First-principles data

* bare anatase TiO2(101), F atom (bonded to Cl, and to Ti of the surface; one of 2 alike) of intact adsorbed ClF3, coverage 0.86 per nm²: r2SCAN+rVV10 (remark: at best metastable, as a reacted form is lower) bonded F–Cl distance 1.85 Å, fluorine–titanium bond distance to the surface 2.18 Å, Δz above the uppermost heavy atom of the adsorbate-free surface 1.3 Å